Computed values

Calculations on AuCuSn₂(101̄0) (space group P3̄m1) (t_film = 14.7 Å) with optB88-vdW yield a work function of 4.27 eV.
With PBE+D3(BJ), we obtain for a two-dimensional (2D) nanosheet of Pb₂Sn₂S₃Se₃ (space group C2/m) (2-layer slab) a work function of 5.59 eV.
With GGA-PBEsol, we obtain for WIrO₄(100) (space group Cmmm) (t_film = 6.5 Å) a work function of 5.70 eV.
With GGA-PBE, we obtain for the (110) surface of In (space group Im-3m) (5.4 Å film) a work function of 4.01 eV. Experimentally, In (I4/mmm) has a work function of 4.1 eV (approximate).